Formula, Symmetry, Theory, Remark, Result
Hf₂Ti₂N₄SO, Amm2, HISS+SOC, -, harmonic mean of the directional hole effective masses 0.596 m_e; maximum zone-centre vibrational frequency of the computational cell 887.5 1/cm
PbCd5Se6, R3, GGA-PBEsol, -, harmonic mean of the directional hole effective masses 0.934 m_e; arithmetic mean of the Voigt and Reuss shear moduli 9.07 GPa; polycrystalline Young's modulus (Hill) 25.41 GPa; C11 61.04 GPa; C12 43.11 GPa
mercury(II) metavanadate, Amm2, r²SCAN, doubtful, harmonic mean of the directional hole effective masses 2.166 m_e
In₂Al₄P₃As₃, P3m1, OFR2, -, harmonic mean of the directional hole effective masses 0.258 m_e
CsAgSe, P4/nmm, r²SCAN, doubtful, harmonic mean of the directional hole effective masses 0.731 m_e
Ba₃B₂Sn₃O₁₂, P6̄2m, GGA-PBEsol, doubtful, harmonic mean of the directional hole effective masses 2.203 m_e
InAl3P3Sb, Pmm2, AM05, -, harmonic mean of the directional hole effective masses 0.258 m_e
Ca₂ScAgO₄, P4/mmm, GGA-PBEsol, doubtful, harmonic mean of the directional hole effective masses 0.925 m_e
Ca₂Zn₄S₅Se, P3m1, LDA, -, harmonic mean of the directional hole effective masses 0.435 m_e
CsRb₃Co₂O₄, Amm2, HSE, doubtful, harmonic mean of the directional hole effective masses 1.354 m_e
ScZnAsO, P4/nmm, LAK, -, harmonic mean of the directional hole effective masses 0.370 m_e
RbZnCdBO₃Cl₂, R3, GGA-PBEsol, -, harmonic mean of the directional hole effective masses 2.317 m_e; arithmetic mean of the Voigt and Reuss shear moduli 10.90 GPa; polycrystalline Young's modulus (Hill) 28.92 GPa; maximum zone-centre vibrational frequency of the computational cell 1240 1/cm; mixing enthalpy with respect to R32 RbZn₂BO₃Cl₂ and R32 RbCd₂BO₃Cl₂ -1.244 meV per atom; Hill-averaged Poisson ratio 0.327
La₂PtO₂, I4/mmm, TASK, -, harmonic mean of the directional hole effective masses 0.409 m_e
Sr4BaTe5, I4/mmm, GGA-PBEsol, -, harmonic mean of the directional hole effective masses 0.335 m_e; arithmetic mean of the Voigt and Reuss shear moduli 20.72 GPa; polycrystalline Young's modulus (Hill) 51.86 GPa; C11 60.91 GPa; C12 33.33 GPa
RbAuH₂, R3̄m, GGA-PBEsol, -, harmonic mean of the directional hole effective masses 0.867 m_e; arithmetic mean of the Voigt and Reuss shear moduli 2.78 GPa; polycrystalline Young's modulus (Hill) 7.68 GPa; C11 15.26 GPa; C12 8.75 GPa
Na2LaBiSeS3, Pm, GGA-PBEsol, -, harmonic mean of the directional hole effective masses 0.520 m_e; arithmetic mean of the Voigt and Reuss shear moduli 23.58 GPa; polycrystalline Young's modulus (Hill) 59.24 GPa; maximum zone-centre vibrational frequency of the computational cell 243.0 1/cm; mixing enthalpy with respect to P2/m Na₂LaBiS₄ and P2/m Na₂LaBiSe₄ 9.737 meV per atom; Hill-averaged Poisson ratio 0.256
SrBiS₂Cl, C2/m, EV93, -, harmonic mean of the directional hole effective masses 2.770 m_e
Al₂SiSe, I4̄2d, revTPSS, -, harmonic mean of the directional hole effective masses 0.578 m_e
YCs2BiSeS3, Pm, LDA, -, harmonic mean of the directional hole effective masses 0.477 m_e
AsSeCl, P3m1, rVV10, -, harmonic mean of the directional hole effective masses 0.736 m_e; arithmetic mean of the Voigt and Reuss shear moduli 18.88 GPa; polycrystalline Young's modulus (Hill) 47.73 GPa; C11 84.16 GPa; C12 24.39 GPa
CaAl2As2, R-3m, r2SCAN-L, -, harmonic mean of the directional hole effective masses 0.204 m_e
La2PbTiO6, R-3, GGA-PBEsol, -, harmonic mean of the directional hole effective masses 0.813 m_e; arithmetic mean of the Voigt and Reuss shear moduli 41.91 GPa; polycrystalline Young's modulus (Hill) 110.8 GPa; C11 217.9 GPa; C12 109.3 GPa
TiGe3N4O2, P1, GGA-PBEsol, doubtful, harmonic mean of the directional hole effective masses 4.622 m_e
CsPbO₆I, P312, GGA-PBEsol, doubtful, harmonic mean of the directional hole effective masses 4.829 m_e